Simulation summary

With SevenNet-0 (machine-learned potential), we obtain for Pb3BPO3 (P63/mmc) an elastic constant C44 of 15.71 GPa, a Poisson's ratio (Voigt–Reuss–Hill average) of 0.345, a speed of sound (longitudinal, polycrystalline) of 3.308 km/s, a transverse sound velocity vt of the polycrystalline aggregate of 1.609 km/s and a θD from the mean sound velocity of 203.1 K.